## amorphous InGaZnO₄ quenched at 270 K/ps, In atom (neighbours O at 2.14, 2.14, 2.15, 2.18 and 2.24 Å; nearest metal Zn at 3.08 Å; 2.29 Å from the defect) at an O vacancy (charge +1; the missing O was bonded to 2 In, 1 Ga and 1 Zn; nearest metals Ga at 1.9 Å, Zn at 2.0 Å, In at 2.2 Å, In at 2.3 Å and In at 3.7 Å)
LAK on r²SCAN geometries results
remark: a learned potential made the glass; it may ionize in a larger cell; this form is never the stable one in HSE06
s-projected atomic spin population (PAW sphere): 0.024 electrons
p-electron spin moment of the atom within its PAW sphere: 0.007 electrons
spin-up minus spin-down d occupation in the atom's PAW sphere: 0.003 electrons

## amorphous 2:1:3 indium-gallium-zinc oxide, In atom (neighbours O at 2.04, 2.09, 2.10, 2.14 and 2.56 Å; nearest metal In at 3.30 Å; 5.32 Å from the defect) at an O vacancy (charge +1; the missing O was bonded to 2 In and 2 Zn; nearest metals In at 1.9 Å, Zn at 2.1 Å, In at 2.4 Å, Zn at 2.5 Å and Zn at 3.5 Å)
LAK on r²SCAN geometries results
remark: a learned potential made the glass; this form is never the stable one in HSE06
s-projected atomic spin population (PAW sphere): 0.001 electrons
p-electron spin moment of the atom within its PAW sphere: 0.002 electrons
spin-up minus spin-down d occupation in the atom's PAW sphere: 0.002 electrons